Y3Ga8 [Immm], partner: Al(001) / r²SCAN+rVV10 / work of adhesion to Al(001) by r2SCAN+rVV10 1.43 J/m² / wetting ratio with Al(001) by r2SCAN+rVV10 0.58 / energy of the interface with Al(001) by r2SCAN+rVV10 1.02 J/m²
BrLa$_{2}$N [R$\bar{3}$m, no. 166], partner: Al(001) / r²SCAN+rVV10 / work of adhesion to Al(001) by r2SCAN+rVV10 2.21 J/m²
BrLa$_{5}$P$_{4}$ [I4/m, no. 87] / r²SCAN+rVV10 / work of adhesion to Al(001) by r2SCAN+rVV10 1.35 J/m²